Computed values

Calculations on Ag on the Mo site at the (112)[1-10] symmetric tilt grain boundary in C11b MoSi₂ (one solute per 0.82 nm² of GB, occupying the most loosely packed Mo site) with r2SCAN meta-GGA (remark: not checked against measurements) yield a solute segregation energy, referenced to a substitutional site in bulk MoSi₂ (negative values favour segregation) of -0.90 eV.